Simulation summary

According to HSE06, a Fe-for-Ga substitution next to a Hf-for-Ga substitution in β-gallium(III) oxide (charge +1, spin 5/2, on the Ga site with 6 O at a mean 2.00 Å and the Ga site with 6 O at a mean 2.00 Å, about C1 symmetry, nucleus: O with 3 Ga at 1.87 to 2.09 Å and 1 Fe at 2.05 Å, 2.05 Å from the atom with the most spin) has a principal ¹⁷O hyperfine value (smallest in size) of -7.60 MHz, a principal ¹⁷O hyperfine value (middle in size) of -7.81 MHz, a principal ¹⁷O hyperfine value (largest in size) of -16.4 MHz and a core-polarization part of the isotropic ¹⁷O hyperfine coupling of 2.36 MHz. According to PBEsol ΔSCF on r2SCAN+rVV10 geometries, a surface In atom (bonded to 3 P, and to Cl of the adsorbate; 0.3 Å below the adsorbate-free surface's top heavy atom) beside reacted Si2Cl6 (split into Cl5Si2 (on P) and Cl (on In)) on clean InP(110) slab (surface concentration Γ = 0.68 nm⁻²) (remark: its lab check passed, but had no case like this; its calibration, in a metal, may not carry over; other products may be lower) has a core-level In 3d5/2 binding energy (from the vacuum level of the adsorbate-free surface, calibrated to one measured line) of 449.18 eV.